Computed values

[B2GP-PLYP-D3(BJ)//ωB97X-D3(BJ)] gas-phase electron-impact dissociative ionization HOCH2CH2OH + e⁻ → OH⁺ + CH2CH2OH + 2e⁻, parent molecule: ethylene glycol (remark: this method's mean absolute error is over its lab check's limit): E_th (thermochemical, 0 K) = 16.89 eV
[r2SCAN-D4//ωB97X-D3(BJ)] gas-phase dissociative ionization e⁻ + BCl2(dmp) → BCl2 + dmp⁺ (rearranged) + 2 e⁻, dmp: 3-dimethylaminopropyl (remark: not checked against measurements): E_th (thermochemical, 0 K) = 10.07 eV